Crystal & Space group & Case & Functional & Ionisation energy [eV] \\
\hline
vacancy-ordered double perovskite cesium hafnium chloride(111) surface & - & 5.9 Å thick layer & HSE06@PBE & 7.8 \\
Cd$_2$HgSeTe$_2$(11$\bar{2}$0) surface & P3m1, #156 & 4.5 Å thick layer & PBEsol & 5.3 \\